Simulation summary

According to B3LYP-D4/C-PCM with no outer waters, aqueous [Sn(H3SiO4)(OH)4(H2O)]⁻ (octahedral, singlet, ligand bound by 1 O, protonated at O ×3; ligand, in any protonation state: silicate) has a d(Sn–O_ligand) of 2.075 angstrom, a shortest Sn–OH bond length of 2.039 angstrom, a longest Sn–OH bond of 2.070 angstrom and a Sn–Ow bond distance of 2.342 angstrom.